formula & symmetry & system & functional & remark & result \\
\hline
clean GaN(10-10) surface & - & ordered monolayer of the carboxylic acid C13H10O2 (R-COOH → RCOO* + H*, R = biphenyl-4-yl, H* on a surface anion), 4.06 molecules per nm², 2 per cell & BEEF-vdW on rev-vdW-DF2 geometries & not checked against measurements & monolayer formation energy per molecule from the uncoated substrate and the vapor (negative values favorable) -3.48 eV \\
CuAu-I ordered InGaAs2 & P-4m2 & Te on As's site, In and Ga in alternate (001) planes (the real alloy is mostly random), charge +1, atom: In with 3 As at 2.60 to 2.61 Å and 1 Te at 2.85 Å, 2.9 Å from the defect & PBEsol ΔSCF on r2SCAN geometries & such values missed their lab check, which had only other elements; one k-point can split like atoms by about 0.3 eV & ΔE$_B$(In 3d) relative to the perfect crystal 0.39 eV \\
rutile GeO2 & P42/mnm & Al on Ge's site next to a vacancy of O, charge 0, spin 1/2, about C2v symmetry, nucleus: Ge with 5 O at 1.83 to 1.90 Å, with the most spin, mean of 2 alike & DD-PBE0 on HSE06 geometries & this charge is never the stable one; the isotropic part lacks core polarization & ⁷³Ge Fermi contact hyperfine interaction -213 MHz; ⁷³Ge axial hyperfine parameter b (defined by A∥ = a + 2b) -7.08 MHz \\
Sc-doped, O-deficient tetragonal ZrO$_2$ (P42/nmc) with Sc on 12.5% of cation sites and compensating vacancies on 3.12% of O sites & - & clamped to the polar phase's (001) plane at +2% biaxial strain, in its own lowest orientation, one quasi-random Zr28Sc4O62 cell & r2SCAN+rVV10 & the tetragonal cell is distorted, and is tetragonal only on average & ρ 5.533 g/cm³; effective polar optical phonon frequency 350 cm^-1 \\
amorphous Ga-Zn oxide (Ga:Zn = 1:1) & - & O atom (bonded to 1 Ga and 2 Zn; 3.39 Å from the defect) at an O vacancy (charge 0; the missing O was bonded to 2 Ga and 1 Zn; nearest metals Ga at 1.5 Å, Ga at 1.7 Å, Ga at 3.5 Å, Ga at 3.6 Å and Zn at 3.6 Å) & LAK on r2SCAN geometries & such values missed their lab check; a learned potential made the glass; includes a lasting rearrangement of the glass & C_Q(¹⁷O) 4.19 MHz \\
the reaction Ir(EtCp)(cod)* + O* → Ir(cyclo[CCH2CH2CHCHCH2CH2CH])(EtCp)* + OH* on Ir(111) & - & cod: 1,5-cyclooctadiene & harmonic transition-state theory on RPBE//rev-vdW-DF2 & an adsorbate's ring lies on the surface, and has nearly left its metal; a lower path, on which other bonds change too, may exist & 300 °C reverse rate constant per site at unit coverages, log10(k/s⁻¹) -4.2 \\
reaction Ti(N(CH3)2)4* → Ti(N(CH3)2)3* + N(CH3)2* on Si-terminated C54-TiSi2(111) precovered with 7.7 CH3 per nm² & - & 1.82 nm² cell & rev-vdW-DF2 & this method missed its lab check on clean surfaces' barriers; the surface itself rearranges; the barrier may be too high, as the path starts above the reactants' lowest state; the layer rearranges into a higher form than its reference, and a lower one may exist & intrinsic activation energy of the surface step, from the adsorbed reactant 2.31 eV \\
fluorinated bixbyite Y2O3(111), with 3.1 bridging F per nm² & - & C atom (in C2H3O2; bonded to 3 H and C) of reacted acetic acid (split into C2H3O2 (on Y) and H (on O)), coverage 0.52 per nm² & HSE06 ΔSCF on r2SCAN+rVV10 geometries & not checked against measurements; other products may be lower & C 1s core-level shift (CLS) from the line of C with bonds to 3 H and to C in gas-phase AcOH -1.15 eV \\
adlayer of NiCp on Al-terminated Ni2Al3(10-11) & - & 1.21 nm² cell & optB88-vdW//rev-vdW-DF2 & not checked against measurements & average formation energy per adsorbed species at 0.8 per square nanometre, referred to solid nickel and the gases CH$_4$ and H$_2$ 3.50 eV; average formation energy per adsorbed species at 1.7 per square nanometre, referred to solid nickel and the gases CH$_4$ and H$_2$ 3.48 eV; average formation energy per adsorbed species at 2.5 per square nanometre, referred to solid nickel and the gases CH$_4$ and H$_2$ 3.58 eV; average formation energy per adsorbed species at 3.3 per square nanometre, referred to solid nickel and the gases CH$_4$ and H$_2$ 3.85 eV; average formation energy per adsorbed species at 4.1 per square nanometre, referred to solid nickel and the gases CH$_4$ and H$_2$ 4.41 eV \\
germanium (Ge) & Fd-3m & ordered Al-for-Ge substitution (1 per 16 Ge sites), neutral Ge15Al cell of symmetry F-43m, in shear on (111) along [11-2], other stresses relaxed & r2SCAN meta-GGA & - & τ$_{true}$ at shear strain γ = 1.4% 0.46 GPa; τ$_{true}$ at shear strain γ = 3.5% 1.19 GPa; τ$_{true}$ at shear strain γ = 7% 2.29 GPa; τ$_{true}$ at shear strain γ = 10.5% 3.36 GPa; τ$_{true}$ at shear strain γ = 14% 4.28 GPa; τ$_{true}$ at shear strain γ = 17.5% 5.10 GPa \\
Ru(dmpd)2* → Ru(CH$_3$C(CH)CHC(CH$_2$)CH$_3$)(dmpd)* + H* step on a ruthenium(10-15) surface precovered with 5.9 CO per nm² & - & 1.69 nm² cell, dmpd: 2,4-dimethylpentadienyl & RPBE//rev-vdW-DF2 & any barrier to entering the layer is left out & E$_{TS}$ − E(gas-phase reactant) 1.43 eV \\
SiH$_2$I$_2$(ads) → SiHI$_2$(ads) + H(ads) on Si-terminated Mo$_3$Si(110), PF$_3$-precovered at 3.7 nm⁻² & - & 1.35 nm² cell & RPBE//rev-vdW-DF2 & the layer rearranges into a higher form than its reference, and a lower one may exist; an adsorbed state may be short-lived; the saddle is mainly another motion than the bond's breaking; the top lies below the separated reactants or products & reverse activation barrier from the separately adsorbed products 0.44 eV \\
ditantalum carbide (Ta$_2$C) & P-3m1 & fluorine diffusing interstitially & r2SCAN+rVV10 on rescaled r2SCAN geometries & not checked against measurements & activation energy for migration in the (001) plane neglecting zero-point energy 1.81 eV; ZPE-corrected (001) in-plane migration barrier (ZPE from r2SCAN) 1.78 eV \\
platinum (Pt) & Fm-3m & free-standing (111) nanofilm (thickness 1.13 nm), 5 atomic layers, with 7.5 Cl atoms/nm² adsorbed in an ordered layer on the top face, 300 K, current along [1-21] & PBEsol + non-self-consistent spin-orbit coupling & not checked against measurements; the adsorbed atoms are so close that they probably repel and overlap & width-normalized ballistic conductance 19.6 G₀/nm; specific ballistic conductance G$_b$/A 1.34 ×10¹⁵ S/m²; specific ballistic conductance (G/A) divided by its bulk value 0.756; electrical conductivity normalized to the bulk value for the same constant relaxation time 0.553; G$_{bal}$/G$_{bal}$,clean along the same crystal direction 0.888 \\
inverse spinel dizinc stannate & P4$_1$22 & boron incorporated on the oxygen sublattice (B$_{O}$), on the 8d site with 2 Zn + 2 Sn neighbours at a mean 2.11 Å & G0W0@r2SCAN + r2SCAN relaxation energies & a lower state may be missing; an unsure finite-size correction; the host's gap may be too narrow; the carriers probably lie mostly on the host's atoms; not converged with the cell's size; not checked against measurements & (3+/5+) defect level above the top of the valence band 1.65 eV \\
amorphous oxide with a metal composition of In:Ga:Zn = 10:1:1 & - & defect-free & r2SCAN with semicore states & such values missed their lab check, which had only other elements; a learned potential made the glass & ¹¹⁵In NMR quadrupolar coupling C_Q (mean absolute value, averaged over 7 melt-quench models) 218 MHz; ¹¹⁵In NMR quadrupolar coupling C_Q (mean absolute value, minimum over 7 melt-quench models) 208 MHz; upper end of the range of mean ¹¹⁵In C_Q magnitudes across 7 quenched samples 231 MHz; 1σ variation of the mean ¹¹⁵In C_Q magnitude across 7 quenched samples 8 MHz \\
GaAlSb$_2$ & P-4m2 & zirconium incorporated on the aluminum sublattice (Zr$_{Al}$), an ordered alloy & r2SCAN+rVV10 & - & distance between Zr and its nearest neighbor Sb in the +1 charge state 2.81 Å; magnitude of the Zr displacement from its lattice site for defect charge +1 0.04 Å; distance between Zr and its nearest neighbor Sb in the 0 charge state 2.81 Å; magnitude of the Zr displacement from its lattice site for defect charge 0 0.06 Å \\
SiHMe3 adsorbed on bare hexagonal La2O3(0001) & - & coverage 0.83 per nm², intact & r2SCAN+rVV10 & at best metastable, as a reacted form is lower in r2SCAN+rVV10 & surface preparation energy (distortion to the adsorption geometry) 0.02 eV; energy cost of distorting the adsorbate from its free geometry to its adsorbed geometry 0.14 eV; adsorbate-surface interaction energy relative to the deformed fragments -0.67 eV; E$_{ads}$,nl (nonlocal dispersion part of the adsorption energy) -0.32 eV \\
vapor-phase conversion of TaI$_5$ and BCl$_3$ into TaClI$_4$ and BCl$_2$I by exchange of ligands & - & - & ωB97X-D3(BJ) & - & TS entropy at 298 K and 1 bar relative to separated reactants (singlet pathway, step 1 of 2) -173.1 J/(mol K); zero-point energy contribution to the transition-state enthalpy relative to the separated reactants (singlet pathway, step 1 of 2) 0.5 kJ/mol \\
decomposition of surface-bound CH$_3$CH$_2$OH to surface-bound CH$_3$CH$_2$O and H on Rh(111) with 3.0 coadsorbed PF$_3$ per nm² & - & 1.01 nm² cell & harmonic transition-state theory on RPBE//rev-vdW-DF2 & any barrier to entering the layer is left out & base-10 logarithm of the reaction probability per incident gas molecule at 300 °C, if not blocked by the layer -11.8 \\
N on Si's site near the interface of nitrided SiO2 on Si(001) & - & 7.6 Å into the Si from interface 1 & HISS & one site in one model; the same calculation in HSE06 missed its lab check & thermodynamic charge-state transition energy (+1/0) from the top of the silicon valence band 0.45 eV; thermodynamic charge-state transition energy (0/-1) from the top of the silicon valence band 1.22 eV \\
bare Mo(110) slab & - & C atom (bonded to H and 2 C, and to 2 Mo of the surface) of intact adsorbed NiCp2, coverage 0.89 per nm² & PBEsol ΔSCF on r2SCAN+rVV10 geometries & not checked against measurements; partly dissociated, with a bond stretched by over 18%; at best metastable, as a reacted form is lower & C 1s BE shift from C with 4 bonded H neighbors in CH$_4$ vapor (WF of the adsorbate-free surface added) -1.84 eV \\
hydroxylated monoclinic HfO2(-111), with 2.3 terminal OH and 2.3 bridging OH per nm² & - & N atom (bonded to H, and to O and 2 Hf of the surface) of intact adsorbed NH, coverage 0.76 per nm² & PBEsol ΔSCF on r2SCAN+rVV10 geometries & not checked against measurements & XPS chemical shift of N 1s vs. N bonded to 3 H in NH$_3$(g) -0.99 eV \\
non-crystalline In-Ga oxide of metal composition In:Ga = 1:2 & - & O atom (bonded to 1 In and 2 Ga; 3.57 Å from the defect) at interstitial H (charge +1; as a hydroxyl; nearest metals Ga at 2.3 Å, Ga at 2.4 Å, In at 2.5 Å, Ga at 3.0 Å and In at 3.0 Å) & r2SCAN meta-GGA & such values missed their lab check; a learned potential made the glass & C_Q(¹⁷O) 5.78 MHz; asymmetry η$_Q$ of the quadrupole coupling tensor 0.15 \\